DFT results

Q: What does RPBE at r2SCAN's lattice give for the P_Si-H_i complex in β-Si3N4 (space group P6_3/m) (charge 0, Cs symmetry, local vibrational mode: the highest of 3, mainly a stretch of N-H)?
A: The harmonic vibrational frequency is 3576 1/cm.

Q: What does PBE0-D3(BJ)//ωB97X-D3(BJ) give for the gas-phase ion-pair formation e⁻ + InMe2(NSi2H6) → InMe(NSi2H6)⁺ + CH3⁻ + e⁻ (remark: not checked against measurements)?
A: The reaction threshold energy from thermochemistry at 0 K is 9.00 eV.

Task: estimate the LAK on r2SCAN geometries result for a Ga atom (neighbours O at 1.85, 1.85 and 1.85 Å; nearest metal Zn at 3.01 Å; 2.0 Å from the defect) with the most spin in its sphere at an O vacancy (charge +1; the missing O was bonded to 3 Ga; nearest metals Ga at 1.8 Å, Ga at 2.0 Å, Ga at 2.1 Å, Zn at 3.3 Å and Zn at 3.6 Å) in amorphous gallium-zinc oxide (1:1 Ga:Zn) (remark: a learned potential made the glass; this form is never the stable one in HSE06).
Answer: s-orbital spin population in the atom's PAW sphere 0.110 electrons, p-orbital spin population in the atom's PAW sphere 0.111 electrons and d spin density integrated over the atom's PAW sphere 0.004 electrons

Q: What does r2SCAN+rVV10 give for tetragonal (P42/nmc) ZrO2:Ta,N with Ta at a cation-site fraction of 12.5% and N at an anion-site fraction of 6.25% (zero external stress, random alloy modelled by one Zr28Ta4O60N4 SQS) (remark: not checked against measurements)?
A: The average high-frequency dielectric constant ε∞ is 5.34.

Task: estimate the DFT (r2SCAN) result for an O atom (bonded to 1 In and 3 Zn; 3.99 Å from the defect) at interstitial H (charge -1; as a hydroxyl; nearest metals Zn at 2.4 Å, Zn at 2.5 Å, Zn at 2.5 Å, Zn at 2.6 Å and Zn at 2.7 Å) in amorphous indium-zinc oxide (1:5 In:Zn) (remark: not checked against measurements; a learned potential made the glass; metals trap two of the electrons, and in HSE06 such forms are almost never as stable as charge +1; includes a lasting rearrangement of the glass; without the cell's charged background, about 0.2 eV higher per unit of positive charge; with the core hole its sign may differ).
Answer: O 1s XPS binding energy shift (initial-state approximation) referenced to the mean of all O sites in the defect-free film 0.13 eV and initial-state O 1s core-level shift (CLS) from the same atom's binding energy in the pristine structure 0.41 eV

Q: What does r2SCAN+rVV10 give for a surface Si atom (bonded to 4 Ni and Si, and to C of the adsorbate; 0.2 Å above the adsorbate-free surface's top heavy atom; one of 2 alike) beside intact adsorbed C2H2 on bare NiSi (010) substrate (Pnma axes, b < a, c) (coverage = 0.89/nm2) (remark: the thin slab distorts; the surface is metastable, as it has a lower form)?
A: The shortest Si-Ni bond distance is 2.30 Å, the maximum Si–Ni bond length is 2.46 Å, the r(Si-Si) is 2.48 Å and the Si(surface)-C(adsorbate) bond distance is 1.89 Å.

Q: What does scalar-relativistic r2SCAN give for an isolated pair of neutral Si and Cu atoms (lowest electronic state found)?
A: The E(HOMO) at a distance of 1.8 Å is -4.59 eV and the E(HOMO) at a distance of 2 Å is -4.53 eV.

Q: What does transition-state theory on RPBE//r2SCAN+rVV10 give for the reaction Ge (adatom) + Si (top layer) → Ge (top layer) + Si (adatom) (an adatom's exchange into the top layer) on clean Si0.5Ge0.5(001)-(2×1) strained to Si (−2.0%) (2.36 nm² surface cell) (remark: not checked against measurements; one random arrangement of the alloy)?
A: The log10 k (k in s⁻¹) at 400 °C is 4.8, the log10 k (k in s⁻¹) at 600 °C is 6.7, the log10 k (k in s⁻¹) at 800 °C is 7.9 and the log10 k (k in s⁻¹) at 1000 °C is 8.7.

Task: estimate the rev-vdW-DF2 result for Co(CH2CHCH2)(CO) adsorbed on Co/Si-terminated CoSi(100) precovered with 12.8 Si per nm² (1.17 nm² cell).
Answer: net Bader charge of the adsorbate -0.99 e, Δφ on adsorption 0.01 eV and top harmonic vibrational frequency of the adsorbed species 3103 1/cm

Q: What does hybrid DFT (HSE06) give for Cu_Ta in B-Ta2O5?
A: The shortest Cu–O separation, defect charge +4 is 1.88 Å, the off-center distance of the Cu dopant, charge state +4 is 0.53 Å, the shortest Cu–O separation, defect charge +3 is 1.89 Å, the off-center distance of the Cu dopant, charge state +3 is 0.51 Å, the shortest Cu–O separation, defect charge +2 is 1.89 Å and the off-center distance of the Cu dopant, charge state +2 is 0.51 Å.

Task: estimate the r2SCAN+rVV10 result for antipolar orthorhombic (Pbca) ZrO2 doped with 18.8 cat.% Lu, charge-compensated by oxygen vacancies on 4.69% of the O sites (zero external stress, random alloy modelled by one Zr26Lu6O61 SQS) (remark: not checked against measurements; a more distorted form of the stress-free antipolar phase is lower).
Answer: calculated band gap Eg (counting any defect levels) 4.04 eV

Task: estimate the DFT (r2SCAN) result for an O atom (bonded to 3 In and 1 Zn; 2.99 Å from the defect) at an O vacancy holding one H (charge +1; as H on metal; the missing O was bonded to 3 In and 1 Zn; nearest metals Zn at 1.9 Å, In at 2.2 Å, In at 2.3 Å, In at 2.7 Å and Zn at 3.6 Å) in amorphous indium gallium zinc oxide with an atomic ratio of In:Ga:Zn = 1:1:2 (remark: such values missed their lab check; a learned potential made the glass; includes a lasting rearrangement of the glass).
Answer: C_Q(¹⁷O) -2.14 MHz and EFG asymmetry parameter η 0.61

Q: What does HSE06 on r2SCAN geometries give for an In atom (neighbours O at 2.07, 2.09, 2.11, 2.18 and 2.44 Å; nearest metal Ga at 3.12 Å; 2.35 Å from the defect) at an O vacancy (charge +1; the missing O was bonded to 2 In and 1 Ga; nearest metals Ga at 1.7 Å, In at 2.0 Å, In at 2.3 Å, Ga at 3.4 Å and Ga at 3.4 Å) in amorphous In-Ga oxide (In:Ga = 1:2) (remark: not checked against measurements; a learned potential made the glass; this method's Ga and In couplings were 30 to 70% too small in two measured radicals; the isotropic part lacks core polarization; this form is never the stable one in HSE06)?
A: The A_iso(¹¹⁵In) is 102 MHz, the ¹¹⁵In A-tensor principal value (smallest by absolute value) is 97.0 MHz, the ¹¹⁵In hyperfine coupling tensor principal component (intermediate in magnitude) is 99.0 MHz and the ¹¹⁵In hyperfine coupling tensor principal component (largest in magnitude) is 112 MHz.

Q: What does unimolecular rate theory on CCSD(T)//PBE0-D3(BJ) give for gaseous N2H4 (10 Pa mixed with 100 Pa of N2) (remark: the same calculation in ωB97M-V missed its lab check on main-group rates; faster routes may be missing)?
A: The common logarithm of the upper bound to the total one-step unimolecular thermal decomposition rate in s⁻¹ at 100 °C is -23.2, the common logarithm of the upper bound to the total one-step unimolecular thermal decomposition rate in s⁻¹ at 200 °C is -15.6, the common logarithm of the upper bound to the total one-step unimolecular thermal decomposition rate in s⁻¹ at 300 °C is -10.7, the common logarithm of the upper bound to the total one-step unimolecular thermal decomposition rate in s⁻¹ at 400 °C is -7.3 and the lower-limit temperature for total one-step unimolecular decomposition at 0.01 s⁻¹ is 660 °C.

Q: What does LAK on r2SCAN geometries give for an O atom (bonded to 4 Zn; 3.55 Å from the defect) at an O vacancy (charge +2; the missing O was bonded to 2 In and 2 Zn; nearest metals In at 2.2 Å, Zn at 2.5 Å, Zn at 2.5 Å, In at 2.7 Å and In at 3.2 Å) in amorphous indium-zinc oxide (1:3 In:Zn) (remark: such values missed their lab check; a learned potential made the glass)?
A: The C_Q(¹⁷O) is 4.68 MHz.

Q: What does a collision-limit estimate on r2SCAN-D4//PBE0-D3(BJ) with Lindemann falloff give for the gas-phase reaction Ru(tmm)(CO)3 → Ru(CO)3 + tmm (tmm: trimethylenemethane) (remark: not checked against measurements; a species has a lower, rearranged form; the products need a change of spin)?
A: The upper bound on the rate constant as log10(k/s⁻¹), 300 °C, 100 Pa N2 is -15.5.

Task: estimate the LAK on r2SCAN geometries result for an O atom (neighbours Ga at 1.88 Å (which has 4 O), Ga at 1.95 Å (4 O), In at 2.29 Å (7 O), In at 2.58 Å (5 O); 3.02 Å from the defect) at an O vacancy holding one H (charge 0; as H on metal; the missing O was bonded to 1 In and 2 Ga; nearest metals Ga at 1.9 Å, In at 2.1 Å, Ga at 2.1 Å, Ga at 3.1 Å and Ga at 3.6 Å) in amorphous indium-gallium oxide (1:5 In:Ga) (remark: a learned potential made the glass; this form is never the stable one in HSE06).
Answer: s-orbital spin population in the atom's PAW sphere 0.012 electrons and p-orbital spin population in the atom's PAW sphere 0.086 electrons

Task: estimate the harmonic transition-state theory on RPBE//rev-vdW-DF2 result for RhF* → Rh* + F* on I-precovered Rh(111) (4.0 I/nm²) (surface cell area 1.01 nm²) (remark: the saddle has no imaginary mode on a rigid slab).
Answer: log10(kf/s⁻¹) at 200 °C 6.1, log10(kf/s⁻¹) at 300 °C 7.1, log10(kf/s⁻¹) at 400 °C 7.8 and log10 kb (s⁻¹ per site, unit coverages) at 300 °C 10.2

Task: estimate the optB88-vdW//rev-vdW-DF2 result for the dissociation of adsorbed BCl into adsorbed B and Cl on Mo(111) (remark: the same calculation in rev-vdW-DF2 missed its lab check; the saddle has no imaginary mode on a rigid slab; the saddle is mainly another motion than the bond's breaking).
Answer: activation energy from the adsorbed reactant 0.02 eV

Task: estimate the r2SCAN molecular dynamics result for the recoil ejection of F from the surface of clean W(110) surface after addition of 1.2 F/nm² (outermost F atom with 2 F-W bonds to the surface, 5.294 eV recoil along the outward surface normal, 0.85 nm² cell, 0 K, single trajectory) (remark: the fragment may still share charge with the slab where its flight was stopped).
Answer: force on F at 7.59 fs (positive back toward the surface) 2.80 eV/Å, force on F at 16.44 fs (positive back toward the surface) 2.34 eV/Å, force on F at 25.37 fs (positive back toward the surface) 1.70 eV/Å, force on F at 38.54 fs (positive back toward the surface) 1.01 eV/Å and force on F at 54.14 fs (positive back toward the surface) 0.33 eV/Å

Task: estimate the r2SCAN on r2SCAN+rVV10 geometries result for a surface Si atom (bonded to 3 Si, and to I of the adsorbate; 0.3 Å below the adsorbate-free surface's top heavy atom; one of 4 alike) beside reacted SiI4 (split into I2Si (on Si) and 2 × I (on Si)) on bare (100)-oriented silicon surface with asymmetric dimers in a primitive (2×2) pattern (coverage = 0.85/nm2) (remark: other products may be lower).
Answer: ground-state partial charge on Si from Bader analysis 0.37 e, q_Bader(Si) with the core hole (hole charge included) -0.83 e and full span of initial-state Si 2p3/2 XPS shifts within the set of like atoms (highest − lowest) 0.19 eV

Q: What does ωB97X-D3(BJ) give for the metathesis reaction TaBr5 + SiH2Cl2 → TaHBr4 + SiHBrCl2 in the gas phase?
A: The Ta-H distance (new bond, first product) is 1.72 Å, the MBO of the newly formed Ta–H bond in product 1 is 0.95, the q_Hirshfeld(Ta) in product 1 is 0.47 e, the distance between the newly bonded Si and Br atoms in the second product is 2.19 Å, the Mayer bond order of the new Si-Br bond in the second product is 1.21 and the charge on the silicon centre in the second product by Hirshfeld partitioning is 0.33 e.

Q: What does ωB97M-V//ωB97X-D3(BJ) give for gaseous Mo(cod)(CO) (name: carbonyl(1,5-cyclooctadiene)molybdenum)?
A: The Mo 4d component of the MO hosting the attached electron after geometry relaxation of the anion is 77 %, the C 2p component of the MO hosting the attached electron after geometry relaxation of the anion is 13 % and the RMS radius of the excess-electron orbital in the relaxed anion is 1.6 Å.

Q: What does r2SCAN with HSE06 band edges + a polaron self-interaction correction give for K_Zr in ferroelectric orthorhombic ZrO2 (remark: a charge may not be stable)?
A: The zero-phonon line energy E_ZPL for capture of an electron by the defect with charge -2 is 3.90 eV, the relaxation energy for electron capture in charge state -2 is 1.36 eV, the average phonon energy for electron capture in charge state -2 is 63 meV, the lower limit of the Huang-Rhys parameter for electron capture at q = -2 is 21.6, the classical energy barrier to non-radiative electron capture by the defect in charge state -2 is 1.20 eV and the FWHM at 300 K of the luminescence from electron capture by a centre of charge -2 is 0.75 eV.